Computed values

Task: estimate the vdW-DF-cx result for fergusonite YNbO₄ (C2/c, #15).
Answer: E_form -3.43 eV atom⁻¹

Q: What does DFT-r2SCAN give for a (001) slab of Hf₅Ru₆Sn (Immm, #71) (6.8 Å thick layer)?
A: The mean density of states in a window of roughly ±0.2 eV centred on E_F is 0.688 states/eV per atom.